First-principles data

With EAM (force field), we obtain for triclinic Fe8CoPt5Ni2 (P-1) (large pair separation) (remark: doubtful: the cell, or its vacuum, may be too small for this result) an interaction energy of the pair (negative for attraction) of 0.003 eV.